DFT results

formula  system  method  remark  result
Ir(acac)(CO)2(a) → Ir(CH3C(O)CC(CH3)O)(CO)2(a) + H(a) over Ir(111) with 11.2 nm⁻² of preadsorbed Al  1.61 nm² cell, acac: acetylacetonate  optB88-vdW//rev-vdW-DF2  the same calculation in rev-vdW-DF2 missed its lab check on clean surfaces' barriers; the barrier may be far too high, as the path may not begin at the reactant's lowest pose; the surface itself rearranges; the search may have missed a lower arrangement of the layer; the barrier may be too low, as DFT didn't follow the whole path  transition-state energy referenced to the vapor-phase reactant -2.79 eV
CH3CH(CH3)OH* → CH3C(CH3)OH* + H* on Rh(111) already carrying 9.9 × 10¹⁴ F adatoms/cm²  surface cell area 1.01 nm²  r2SCAN+rVV10//rev-vdW-DF2  the same calculation in rev-vdW-DF2 missed its lab check on clean surfaces' barriers; the barrier may be too high, as the path starts above the reactants' lowest state; any barrier to entering the layer is left out; only an estimate, as no saddle converged; the slab's lower magnetic state isn't used  transition-state energy referenced to the vapor-phase reactant -0.74 eV
reaction Ru(CH3)Cp(CO)2* → Ru(cyclo[CCHCHCHCH])(CH3)(CO)2* + H* on Ru(0001) precovered with 6.3 CH3 per nm²  surface cell area 1.59 nm²  optB88-vdW//rev-vdW-DF2  the same calculation in rev-vdW-DF2 missed its lab check on clean surfaces' barriers; the layer rearranges into a higher form than its reference, and a lower one may exist; the search may have missed a lower arrangement of the layer; any barrier to entering the layer is left out  transition-state energy referenced to the vapor-phase reactant -0.82 eV
the reaction H2O* → OH* + H* on Mo(321) precovered with 2.7 CH2CHCH2 per nm²  1.11 nm² cell  RPBE//rev-vdW-DF2  any barrier to entering the layer is left out  transition-state energy referenced to the vapor-phase reactant 0.35 eV
reaction Ni(tmeda)Cl2* → Ni(CH3N(CH2)CH2CH2N(CH3)CH3)Cl2* + H* on Ni/Si-terminated NiSi(111) precovered with 2.6 N(CH3)2 per nm²  1.54 nm² cell, tmeda: tetramethylethylenediamine  rev-vdW-DF2  this method missed its lab check on clean surfaces' barriers; the barrier may be too low, as DFT didn't follow the whole path  transition-state energy referenced to the vapor-phase reactant 0.35 eV
reaction SiH3N(CH3)2* → N(CH3)2* + SiH3* on Si-terminated tetragonal MoSi2(112) precovered with 8.1 Cl per nm²  surface cell area 1.24 nm²  optB88-vdW//rev-vdW-DF2  the same calculation in rev-vdW-DF2 missed its lab check on clean surfaces' barriers; the layer has a lower arrangement that the search missed; the surface itself rearranges; the layer rearranges into a higher form than its reference, and a lower one may exist; may include a further rebuilding of the surface  transition-state energy referenced to the vapor-phase reactant 2.72 eV
the reaction cod* → cyclo[CH2CH2CHCHCH2CHCHCH]* + H* on Al/Cu-terminated θ-CuAl2(101)  cod: 1,5-cyclooctadiene  RPBE//rev-vdW-DF2  -  transition-state energy referenced to the vapor-phase reactant 1.45 eV
reaction Ni(EtCp)2* → Ni(cyclo[C(CHCH3)CHCHCHCH])(EtCp)* + H* on Al/Ni-terminated NiAl(110) precovered with 7.3 CH3 per nm²  surface cell area 1.64 nm²  RPBE//rev-vdW-DF2  -  transition-state energy referenced to the vapor-phase reactant 2.42 eV; difference in gas-referenced transition-state energy between the covered and clean surfaces (covered − clean) 1.03 eV
dissociation of WO2Cl2* into WO2Cl* and Cl* on the Si-terminated (112) surface of tetragonal WSi2 precovered with 14.5 Si/nm²  surface cell area 1.24 nm²  r2SCAN+rVV10//rev-vdW-DF2  the same calculation in rev-vdW-DF2 missed its lab check on clean surfaces' barriers; the search may have missed a lower arrangement of the layer  transition-state energy referenced to the vapor-phase reactant -2.34 eV; difference in gas-referenced transition-state energy between the covered and clean surfaces (covered − clean) 0.21 eV
Si2Cl6* → SiCl2SiCl3* + Cl* on C54-TiSi2(111), Si-terminated, 8.8 Cl nm⁻² precoverage  surface cell area 1.36 nm²  rev-vdW-DF2  this method missed its lab check on clean surfaces' barriers; the layer has a lower arrangement that the search missed; the surface itself rearranges; counts from the reactant's rearranged layer; the search may have missed a lower arrangement of the layer; may include a further rebuilding of the surface  transition-state energy referenced to the vapor-phase reactant 1.41 eV
reaction Al(C2H5)3* → Al(C2H5)2* + C2H5* on Al-terminated γ-TiAl(110) precovered with 6.6 C2H5 per nm²  surface cell area 1.37 nm²  RPBE//rev-vdW-DF2  the barrier may be too high, as the path starts above the reactants' lowest state; the saddle has no imaginary mode on a rigid slab; the surface itself rearranges; the layer rearranges into a higher form than its reference, and a lower one may exist; may include a further rebuilding of the surface  transition-state energy referenced to the vapor-phase reactant 5.55 eV
the reaction CoCp(CO)2* → CoCp(CO)* + CO* on Si-terminated CoSi2(111) precovered with 6.1 Co per nm²  1.49 nm² cell  RPBE//rev-vdW-DF2  -  transition-state energy referenced to the vapor-phase reactant -1.25 eV; difference in gas-referenced transition-state energy between the covered and clean surfaces (covered − clean) -2.35 eV